{"compound": "(100)-oriented Au2SnBi surface", "space_group": "Pmmn", "system": "6.6 Å film", "method": "DFT-r2SCAN", "mean nearest-neighbour distance [Å]": 2.835, "film thickness measured between the outermost atomic centers [Å]": 4.515, "minimum interatomic distance [Å]": 2.765}
{"compound": "(100)-oriented Ti2Ni2Al surface", "space_group": "P4/mbm", "system": "13.4 Å film", "method": "DFT-r2SCAN", "mean nearest-neighbour distance [Å]": 2.468, "film thickness measured between the outermost atomic centers [Å]": 12.07, "minimum interatomic distance [Å]": 2.375}
{"compound": "LaAg2SnGe", "space_group": "I4mm", "system": "(100) surface, 8.8 Å film", "method": "DFT-r2SCAN", "mean nearest-neighbour distance [Å]": 2.734, "film thickness measured between the outermost atomic centers [Å]": 7.274, "minimum interatomic distance [Å]": 2.556}
{"compound": "TaCoNi2", "system": "(100) film, about 7 Å thick, with Fe for the outermost Co", "method": "DFT-PBEsol", "mean nearest-neighbour distance [Å]": 2.482, "thickness between the outermost atoms [Å]": 5.378, "shortest interatomic distance between a substituted site and the remainder of the film [Å]": 2.489}
{"compound": "BiSb3Se4Te2", "space_group": "Cm", "system": "freestanding sheet, 2 layers", "method": "r²SCAN+D3(BJ)", "mean nearest-neighbour distance [Å]": 2.822, "thickness between the outermost atoms [Å]": 17.22, "mean interlayer d-spacing [Å]": 9.986}
{"compound": "(100)-oriented Mn2ZrWO8 surface", "space_group": "Cmmm", "system": "9.7 Å film", "method": "DFT-r2SCAN", "remark": "not the ground state", "mean nearest-neighbour distance [Å]": 1.889, "film thickness measured between the outermost atomic centers [Å]": 8.909, "minimum interatomic distance [Å]": 1.762}
{"compound": "(110)-oriented CrRh2 surface", "space_group": "I4/mmm", "system": "9.4 Å film", "method": "DFT-r2SCAN", "mean nearest-neighbour distance [Å]": 2.441, "film thickness measured between the outermost atomic centers [Å]": 7.623, "minimum interatomic distance [Å]": 2.366}
{"compound": "(101)-oriented Ba2Cu3BiO6 surface", "space_group": "P4/mmm", "system": "7.3 Å film", "method": "DFT-r2SCAN", "mean nearest-neighbour distance [Å]": 2.020, "film thickness measured between the outermost atomic centers [Å]": 5.904, "minimum interatomic distance [Å]": 1.766}
{"compound": "(110)-oriented Ag4CuAl3 surface", "space_group": "P2/m", "system": "12.3 Å film", "method": "DFT-r2SCAN", "mean nearest-neighbour distance [Å]": 2.674, "film thickness measured between the outermost atomic centers [Å]": 11.10, "minimum interatomic distance [Å]": 2.627}
{"compound": "Ir2Co", "system": "thin film exposing the (110) face, about 9 Å thick ({100} on the underlying cubic axes), with Fe for the outermost Co", "method": "DFT-PBEsol", "mean nearest-neighbour distance [Å]": 2.529, "thickness between the outermost atoms [Å]": 7.411, "shortest interatomic distance between a substituted site and the remainder of the film [Å]": 2.503}
{"compound": "(0001)-oriented hcp elemental barium surface", "space_group": "P63/mmc", "system": "3.6 Å film", "method": "DFT-r2SCAN", "mean nearest-neighbour distance [Å]": 4.510, "film thickness measured between the outermost atomic centers [Å]": 0.000, "minimum interatomic distance [Å]": 4.510}
{"compound": "(11-20)-oriented Co4Pd2Ni surface", "space_group": "R3m", "system": "5.1 Å film", "method": "DFT-PBEsol", "mean nearest-neighbour distance [Å]": 2.371, "film thickness measured between the outermost atomic centers [Å]": 4.237, "minimum interatomic distance [Å]": 2.291}